* Mo2Co2Al in Immm, cell parameters taken from Ti2Co2Al: vdW-DF3-opt1 near-Fermi-level density of states (DOS, window half-width ≈ 0.2 eV) 1.024 states/eV per atom
* Fe5Co2Pt2Ni in P4mm, biaxially strained by +1.2% in the (100) plane: DFT (PBEsol) mean atomic volume 12 Å3/atom
* RePd7Pt in Imm2: r2SCAN meta-GGA volumetric mass density 13.97 g cm⁻³, mean NN distance 2.679 angstrom, unit cell dimension a 3.921 angstrom, b-axis lattice constant 8.260 angstrom, lattice parameter c 8.266 angstrom, mean Re-site bond distance (CN = 12) 2.714 angstrom
* cubic cobaltous oxide in Fm-3m, biaxially strained by +1.6% in the (110) plane: DFT (PBEsol) (remark: not the ground state) volumetric mass density 6.944 g cm⁻³, mean NN distance 2.061 angstrom, shortest Co nearest-neighbour distance 2.061 angstrom, longest Co–X distance (X = first-shell neighbor) 2.113 angstrom, lattice strain perpendicular to the (110) planes -3.497 %; vs experiment: unstrained CoO (rock salt, Fm-3m): density 6.438 g/cm³ (299 K, X-ray density)